Compound; Space group; Method; Result
CsInBi intermetallic; P4/nmm, #129; r²SCAN+rVV10; formation energy per atom -0.43 eV atom⁻¹
yttrium bismuth aluminum selenide (YBiAl₂Se₆); Pm, #6; r²SCAN+rVV10; formation energy per atom -1.12 eV atom⁻¹
BaCaAs2O7; P21/c; r²SCAN+rVV10; magnetization M 0.00 Bohr magnetons per atom
strontium tantalum copper phosphide (Sr₂TaCu₃P₄); P3̄m1, #164; r²SCAN+rVV10; formation energy per atom -0.77 eV atom⁻¹